First-principles data

Within DFT-r2SCAN, BaPdO3 (P63/mmc) is found to have a total-energy difference E − E_P63mc of 8.95 meV/atom.